Computed values

GGA-PBEsol predicts that As₆B₅Ga (Pmm2, orthorhombic) has a volume of 14.9 Å³/atom. PET-OMat-S (machine-learned potential) gives GeNi₄Si₃ (Pm, monoclinic) (-0.8% [001] uniaxial strain) a volume of 12.5 Å³/atom.